formula & symmetry & system & functional & mean atomic volume [Å3/atom] \\
\hline
TaSbO$_5$ & Amm2 & -1.6% [010] uniaxial strain & SevenNet-l3i5 (machine-learned potential) & 14.0 \\